Crystal	Case	Method	Remark	Length of the new Mo-F bond in the product [Å]
amorphous Al2O3 with 7.2 × 10¹⁴ F atoms/cm²	reaction Mo(PhEt)2 → Mo(PhEt)* + PhEt (Mo(PhEt)2 = bis(ethylbenzene)molybdenum), 2.22 nm² periodic slab model	r2SCAN+rVV10	a structure isn't fully relaxed; one patch of a glass that a learned potential made; the slab has a lower form	2.19